Calculated properties

Calculations on the PtSc6N4 (1 1 2) surface in I4/mmm, No. 139 with r2SCAN meta-GGA yield a work function of 2.8 eV.

Calculations on the (10-11) surface of MgCo6Si6 in P6/mmm (no spin) with r2SCAN meta-GGA yield a work function of 4.5 eV.

With r²SCAN+rVV10, we obtain for the BaGa4 (1 1 2) surface in I4/mmm, No. 139 a work function of 3.6 eV.

With r2SCAN meta-GGA, we obtain for the RuSb2S (0 1 0) surface in P2_1/c, No. 14 a work function of 4.5 eV.

Calculations on the MoTc4Si3 (0 1 1) surface in C2/m, No. 12 with r2SCAN meta-GGA yield a work function of 4.7 eV.

With r2SCAN meta-GGA, we obtain for the Ta3C2 (0001) surface in P-3m1, No. 164 a work function of 4.9 eV.

Calculations on the MgMnB4 (1 3 1) surface in Cmmm, No. 65 with r2SCAN meta-GGA yield a work function of 4.4 eV.

Calculations on the MnGaSi (0 0 1) surface in I4/mmm, No. 139 (NSP calculation) with r2SCAN meta-GGA yield a work function of 3.5 eV.